Calculated properties

C15 NbCo2 (#227), niobium-site copper, 1 of 8 replaced by HSEsol → average DOS within approximately ±0.4 eV of the Fermi level 0.455 states/eV per atom, spin polarization ratio near the Fermi energy 5.10 %, net spin magnetization integrated over the cell 34.97 μ_B, largest local magnetic moment (spin contribution) 2.225 μ_B